[TASK on r²SCAN geometries] Zn2SnO4 (P4122) with 12.5% of the Sn sites occupied by Ti (1.5×10²¹ cm⁻³), periodic array of neutral dopants, at the undoped r2SCAN lattice, no spin-orbit coupling (remark: not checked against measurements): shift on doping of the lowest level into which the valence band edge splits = -0.014 eV, spectral weight of the lowest level into which the valence band edge splits = 70 %, shift on doping of the second-lowest level into which the valence band edge splits = 0.054 eV, spectral weight of the second-lowest level into which the valence band edge splits = 22 %
[LAK on r²SCAN geometries] MgZnO2, Pmc2₁ phase, with 6.25% of O replaced by F (2.6 × 10^21 cm^-3), ordered alloy, periodic array of neutral dopants, site beside 2 Mg and 2 Zn, at the undoped r2SCAN lattice, site symmetry m, no spin-orbit coupling (remark: not checked against measurements; another form is close in energy, and other methods may prefer it): shift on doping of the lowest level into which the valence band edge splits = -0.472 eV, spectral weight of the lowest level into which the valence band edge splits = 10 %, shift on doping of the second-lowest level into which the valence band edge splits = -0.071 eV, spectral weight of the second-lowest level into which the valence band edge splits = 76 %
[TASK on r²SCAN geometries] Zn2SnO4 (P4122) with 3.12% of the O sites occupied by H (1.5×10²¹ cm⁻³), periodic array of neutral dopants, site beside 3 Zn and 1 Sn, at the undoped r2SCAN lattice, site symmetry 1, no spin-orbit coupling (remark: not checked against measurements): shift on doping of the lowest level into which the valence band edge splits = -0.072 eV, spectral weight of the lowest level into which the valence band edge splits = 22 %, shift on doping of the second-lowest level into which the valence band edge splits = 0.008 eV, spectral weight of the second-lowest level into which the valence band edge splits = 54 %
[HSE06 on r²SCAN geometries] MgZnO2 (Pmc21) with Zr on 12.5% of the Zn sites (2.6×10²¹ cm⁻³), ordered alloy, periodic array of neutral dopants, at the undoped r2SCAN lattice, no spin-orbit coupling (remark: not checked against measurements; the host is distorted throughout the cell; the valence band edge is ill-defined): shift on doping of the lowest level into which the valence band edge splits = -0.508 eV, spectral weight of the lowest level into which the valence band edge splits = 17 %, shift on doping of the second-lowest level into which the valence band edge splits = -0.050 eV, spectral weight of the second-lowest level into which the valence band edge splits = 43 %
[HSE06 on r²SCAN geometries] silicon-doped GaP (F-43m) with a dopant concentration of 7.7×10²⁰ atoms/cm³ (3.12% of the phosphorus replaced), periodic array of neutral dopants, at the undoped r2SCAN lattice, no spin-orbit coupling (remark: not checked against measurements): shift on doping of the lowest level into which the valence band edge splits = -0.661 eV, spectral weight of the lowest level into which the valence band edge splits = 9 %, shift on doping of the second-lowest level into which the valence band edge splits = 0.191 eV, spectral weight of the second-lowest level into which the valence band edge splits = 89 %
[TASK on r²SCAN geometries] Ge (Fd-3m) doped with 0.781 at.% substitutional Mg (3.4×10²⁰ cm⁻³), periodic array of neutral dopants, at the undoped r2SCAN lattice, no spin-orbit coupling, conduction band edge taken at L (remark: not checked against measurements): shift on doping of the lowest level into which the valence band edge splits = -0.463 eV, spectral weight of the lowest level into which the valence band edge splits = 15 %, shift on doping of the second-lowest level into which the valence band edge splits = 0.150 eV, spectral weight of the second-lowest level into which the valence band edge splits = 83 %
[LAK on r²SCAN geometries] Si3Ge (P-4m2) with a substitutional Mg concentration of 7.5×10²⁰/cm³ (2.08% of Si lattice sites), ordered alloy, periodic array of neutral dopants, site beside 2 Si and 2 Ge, at the undoped r2SCAN lattice, site symmetry mm2, no spin-orbit coupling (remark: not checked against measurements; its carriers are neither clearly free nor bound; the valence band edge is ill-defined): shift on doping of the lowest level into which the valence band edge splits (minority spin) = -0.553 eV, spectral weight of the lowest level into which the valence band edge splits (minority spin) = 14 %, shift on doping of the second-lowest level into which the valence band edge splits (minority spin) = -0.439 eV, spectral weight of the second-lowest level into which the valence band edge splits (minority spin) = 19 %, shift on doping of the third-lowest level into which the valence band edge splits (minority spin) = 0.337 eV, spectral weight of the third-lowest level into which the valence band edge splits (minority spin) = 35 %
[HSE06 on r²SCAN geometries] AlP (F-43m) with Zn on 3.12% of the Al sites (7.6×10²⁰ cm⁻³), periodic array of neutral dopants, at the undoped r2SCAN lattice, no spin-orbit coupling (remark: not checked against measurements): shift on doping of the lowest level into which the valence band edge splits = -0.485 eV, spectral weight of the lowest level into which the valence band edge splits = 8 %, shift on doping of the second-lowest level into which the valence band edge splits = 0.142 eV, spectral weight of the second-lowest level into which the valence band edge splits = 91 %
[r2SCAN] InAs (F-43m) with 6.25% of the As atoms replaced by Cl (1.1×10²¹ cm⁻³), periodic array of neutral dopants, at the undoped r2SCAN+rVV10 lattice, site symmetry mm2, no spin-orbit coupling (remark: not checked against measurements; the host is distorted throughout the cell): shift on doping of the lowest level into which the valence band edge splits = -0.211 eV, spectral weight of the lowest level into which the valence band edge splits = 51 %, shift on doping of the second-lowest level into which the valence band edge splits = 0.010 eV, spectral weight of the second-lowest level into which the valence band edge splits = 27 %
[TASK on r²SCAN+rVV10 geometries] 2H-stacked WSe2 (P63/mmc) in which silicon substitutes for 2.08% of the selenium atoms (impurity density 6.7×10²⁰ cm⁻³), bulk layered crystal, periodic array of neutral dopants, at the undoped r2SCAN+rVV10 lattice, no spin-orbit coupling (remark: not checked against measurements): shift on doping of the lowest level into which the valence band edge splits = -0.070 eV, spectral weight of the lowest level into which the valence band edge splits = 88 %, shift on doping of the second-lowest level into which the valence band edge splits = 0.917 eV, spectral weight of the second-lowest level into which the valence band edge splits = 10 %
[LAK on r²SCAN geometries] silicon-doped c-BN (F-43m) (Si on 3.12% of N sites, 2.7×10²¹ Si atoms per cm³), periodic array of neutral dopants, at the undoped r2SCAN lattice, site symmetry 3m, no spin-orbit coupling (remark: not checked against measurements; another form is close in energy, and other methods may prefer it): shift on doping of the lowest level into which the valence band edge splits (majority spin) = -0.498 eV, spectral weight of the lowest level into which the valence band edge splits (majority spin) = 21 %, shift on doping of the second-lowest level into which the valence band edge splits (majority spin) = -0.436 eV, spectral weight of the second-lowest level into which the valence band edge splits (majority spin) = 48 %, shift on doping of the third-lowest level into which the valence band edge splits (majority spin) = 1.407 eV, spectral weight of the third-lowest level into which the valence band edge splits (majority spin) = 11 %
[r²SCAN on r²SCAN+rVV10 geometries] 2H-stacked WS2 (P63/mmc) in which silicon substitutes for 2.08% of the sulfur atoms (impurity density 7.7×10²⁰ cm⁻³), bulk layered crystal, periodic array of neutral dopants, at the undoped r2SCAN+rVV10 lattice, no spin-orbit coupling (remark: not checked against measurements; the valence band edge is ill-defined): shift on doping of the lowest level into which the valence band edge splits = -0.272 eV, spectral weight of the lowest level into which the valence band edge splits = 44 %, shift on doping of the second-lowest level into which the valence band edge splits = 0.340 eV, spectral weight of the second-lowest level into which the valence band edge splits = 54 %
[TASK on r²SCAN geometries] antimony-doped c-SrTiO3 (Pm-3m) (Sb on 6.25% of Ti sites, 1.0×10²¹ Sb atoms per cm³), periodic array of neutral dopants, at the undoped r2SCAN lattice, no spin-orbit coupling (remark: not checked against measurements; forms that distort the whole host were lower): shift on doping of the lowest level into which the valence band edge splits = -0.192 eV, spectral weight of the lowest level into which the valence band edge splits = 20 %, shift on doping of the second-lowest level into which the valence band edge splits = -0.052 eV, spectral weight of the second-lowest level into which the valence band edge splits = 79 %
[TASK on r²SCAN geometries] 3C-SiC (F-43m) containing 3.0×10²¹ cm⁻³ of substitutional Pb_Si (6.25% of the Si sublattice), periodic array of neutral dopants, at the undoped r2SCAN lattice, no spin-orbit coupling (remark: not checked against measurements): shift on doping of the lowest level into which the valence band edge splits = -0.881 eV, spectral weight of the lowest level into which the valence band edge splits = 10 %, shift on doping of the second-lowest level into which the valence band edge splits = 0.056 eV, spectral weight of the second-lowest level into which the valence band edge splits = 82 %
[LAK on r²SCAN geometries] 4H-SiC (space group P6₃mc) with 0.781% of the Si atoms replaced by In (3.8×10²⁰ cm⁻³), periodic array of neutral dopants, site beside 4 C (hexagonal), at the undoped r2SCAN lattice, site symmetry 3m, no spin-orbit coupling (remark: not checked against measurements; another form is close in energy, and other methods may prefer it; its carriers are neither clearly free nor bound; the valence band edge is ill-defined): shift on doping of the lowest level into which the valence band edge splits (majority spin) = -0.099 eV, spectral weight of the lowest level into which the valence band edge splits (majority spin) = 36 %, shift on doping of the second-lowest level into which the valence band edge splits (majority spin) = 0.094 eV, spectral weight of the second-lowest level into which the valence band edge splits (majority spin) = 59 %
[HSE06 on r²SCAN geometries] 3C-SiC (F-43m) containing 3.0×10²¹ cm⁻³ of substitutional Mg_C (6.25% of the C sublattice), periodic array of neutral dopants, at the undoped r2SCAN lattice, site symmetry 3m, no spin-orbit coupling (remark: not checked against measurements; another form is close in energy, and other methods may prefer it): shift on doping of the lowest level into which the valence band edge splits = -0.362 eV, spectral weight of the lowest level into which the valence band edge splits = 39 %, shift on doping of the second-lowest level into which the valence band edge splits = -0.273 eV, spectral weight of the second-lowest level into which the valence band edge splits = 24 %, shift on doping of the third-lowest level into which the valence band edge splits = 1.649 eV, spectral weight of the third-lowest level into which the valence band edge splits = 15 %
[LAK on r²SCAN geometries] Si (Fd-3m) doped with 0.781 at.% substitutional Be (3.9×10²⁰ cm⁻³), periodic array of neutral dopants, at the undoped r2SCAN lattice, no spin-orbit coupling (remark: not checked against measurements): shift on doping of the lowest level into which the valence band edge splits = -0.375 eV, spectral weight of the lowest level into which the valence band edge splits = 15 %, shift on doping of the second-lowest level into which the valence band edge splits = 0.156 eV, spectral weight of the second-lowest level into which the valence band edge splits = 84 %
[r2SCAN] P63mc 4H-SiC with 2.78% Be occupancy of the C sublattice (1.3×10²¹ cm⁻³), periodic array of neutral dopants, site beside 4 Si (quasi-cubic), at the undoped r2SCAN lattice, site symmetry 3m, no spin-orbit coupling (remark: not checked against measurements; another form is close in energy, and other methods may prefer it; the valence band edge is ill-defined): shift on doping of the lowest level into which the valence band edge splits (majority spin) = -0.174 eV, spectral weight of the lowest level into which the valence band edge splits (majority spin) = 67 %, shift on doping of the second-lowest level into which the valence band edge splits (majority spin) = 0.827 eV, spectral weight of the second-lowest level into which the valence band edge splits (majority spin) = 27 %
[TASK on r²SCAN geometries] ZnO (P63mc) with V on 1.39% of the Zn sites (5.9×10²⁰ cm⁻³), periodic array of neutral dopants, at the undoped r2SCAN lattice, no spin-orbit coupling (remark: not checked against measurements): shift on doping of the lowest level into which the valence band edge splits (majority spin) = -0.293 eV, spectral weight of the lowest level into which the valence band edge splits (majority spin) = 12 %, shift on doping of the second-lowest level into which the valence band edge splits (majority spin) = 0.013 eV, spectral weight of the second-lowest level into which the valence band edge splits (majority spin) = 82 %
[LAK on r²SCAN geometries] selenium-doped c-BN (F-43m) (Se on 3.12% of N sites, 2.7×10²¹ Se atoms per cm³), periodic array of neutral dopants, at the undoped r2SCAN lattice, no spin-orbit coupling (remark: not checked against measurements): shift on doping of the lowest level into which the valence band edge splits = -1.245 eV, spectral weight of the lowest level into which the valence band edge splits = 9 %, shift on doping of the second-lowest level into which the valence band edge splits = 0.163 eV, spectral weight of the second-lowest level into which the valence band edge splits = 89 %
[r2SCAN] P-4m2 phase of GaAlAs2 in which silicon substitutes for 6.25% of the arsenic atoms (1.4×10²¹ dopants per cm³), ordered alloy, periodic array of neutral dopants, at the undoped r2SCAN lattice, no spin-orbit coupling (remark: not checked against measurements): shift on doping of the lowest level into which the valence band edge splits = -0.672 eV, spectral weight of the lowest level into which the valence band edge splits = 8 %, shift on doping of the second-lowest level into which the valence band edge splits = 0.180 eV, spectral weight of the second-lowest level into which the valence band edge splits = 47 %, shift on doping of the third-lowest level into which the valence band edge splits = 0.232 eV, spectral weight of the third-lowest level into which the valence band edge splits = 45 %
[LAK on r²SCAN geometries] 3C-SiC (F-43m) with Tl on 1.56% of the Si sites (7.6×10²⁰ cm⁻³), periodic array of neutral dopants, at the undoped r2SCAN lattice, no spin-orbit coupling (remark: not checked against measurements; the valence band edge is ill-defined): shift on doping of the lowest level into which the valence band edge splits (majority spin) = -0.173 eV, spectral weight of the lowest level into which the valence band edge splits (majority spin) = 56 %, shift on doping of the second-lowest level into which the valence band edge splits (majority spin) = 0.236 eV, spectral weight of the second-lowest level into which the valence band edge splits (majority spin) = 41 %
[LAK on r²SCAN+rVV10 geometries] 2H-MoTe2 (P63/mmc) with Br on 1% of the Te sites (2.6×10²⁰ cm⁻³), bulk layered crystal, periodic array of neutral dopants, at the undoped r2SCAN+rVV10 lattice, site symmetry m, no spin-orbit coupling (remark: not checked against measurements; another form is close in energy, and other methods may prefer it): shift on doping of the lowest level into which the valence band edge splits (minority spin) = -0.104 eV, spectral weight of the lowest level into which the valence band edge splits (minority spin) = 10 %, shift on doping of the second-lowest level into which the valence band edge splits (minority spin) = 0.006 eV, spectral weight of the second-lowest level into which the valence band edge splits (minority spin) = 89 %
[LAK on r²SCAN geometries] Si3Ge (P-4m2) with a substitutional Mg concentration of 7.5×10²⁰/cm³ (6.25% of Ge lattice sites), ordered alloy, periodic array of neutral dopants, at the undoped r2SCAN lattice, no spin-orbit coupling (remark: not checked against measurements; its carriers are neither clearly free nor bound; the valence band edge is ill-defined): shift on doping of the lowest level into which the valence band edge splits (minority spin) = -0.466 eV, spectral weight of the lowest level into which the valence band edge splits (minority spin) = 36 %, shift on doping of the second-lowest level into which the valence band edge splits (minority spin) = 0.415 eV, spectral weight of the second-lowest level into which the valence band edge splits (minority spin) = 62 %